DFT results

Ca2CuSi (Amm2) | DFT-r2SCAN | unscreened Drude plasma energy: 3.23 eV | smallest principal Drude plasma energy ħω_p: 2.55 eV | lowest plasmon energy ħω_pl: 12.10 eV | solar absorptivity of the opaque material: 54 % | VLT (10 nm film): 38 % | hyperbolic bandwidth: 0.00 eV
Ca6Au5As (Immm) | DFT-r2SCAN | unscreened Drude plasma energy: 3.82 eV | smallest principal Drude plasma energy ħω_p: 2.96 eV | lowest plasmon energy ħω_pl: 10.74 eV | plasmonic quality factor −ε_1/ε_2 at 633 nm: 0.39 | solar absorptivity of the opaque material: 41 % | VLT (10 nm film): 38 %
Fe7Al2 (P-3m1) | DFT-r2SCAN | unscreened Drude plasma energy: 5.39 eV | smallest principal Drude plasma energy ħω_p: 4.67 eV | lowest plasmon energy ħω_pl: 16.95 eV | plasmonic quality factor −ε_1/ε_2 at 633 nm: 0.20 | solar absorptivity of the opaque material: 38 % | VLT (10 nm film): 26 %
Mg3Rh2PdIn3 (P-62m) | DFT-r2SCAN | unscreened Drude plasma energy: 4.84 eV | smallest principal Drude plasma energy ħω_p: 4.00 eV | lowest plasmon energy ħω_pl: 12.34 eV | plasmonic quality factor −ε_1/ε_2 at 633 nm: 0.20 | solar absorptivity of the opaque material: 38 % | VLT (10 nm film): 35 %